Computed values

Crystal & Case & Method & Remark & Result \\
\hline
amorphous SiO$_{2}$ with a methylated surface, used as a model of SiOCH, having 2.8 Si-CH$_{3}$ and 1.4 OH per square nanometer & reaction C4H12NSi* + H2O → C4H13NOSi + H* at a full inhibitor layer of bis(dimethylamino)dimethylsilane (bound by SiMe2(NMe2)2 + H* → SiC4H12N* + C2H7N; 0.7 per nm²), 1.45 nm² cell & r2SCAN+rVV10 & one patch of a glass that a learned potential made; the slab may have a lower form & Bader charge of the reacting Si atom at the transition state 3.08 e; Bader charge of the reacting H atom at the transition state 0.66 e \\
NH$_{2}$/NH-terminated β-Si$_{3}$N$_{4}$(0001) (6.0 NH$_{2}$/nm², 6.0 NH/nm²) & etch step (*N)2(*NH)Si(SH) + H2O(g) → (*N)2(*NH)Si(OH) + H2S(g) (H2O replacing SH), 1.50 nm² cell & r2SCAN+rVV10 & charges from the smooth valence density & Bader charge of the reacting Si atom at the transition state 2.99 e; Bader charge of the reacting S atom at the transition state -0.56 e; Bader charge of the reacting O atom at the transition state -1.43 e; Bader charge of the reacting H atom at the transition state 0.65 e \\